Fe5V4Ti (P4/mmm, #123) by r2SCAN meta-GGA → nearest neighbours (V–Fe) 2.51 Å, nearest neighbours (Ti–Fe) 2.62 Å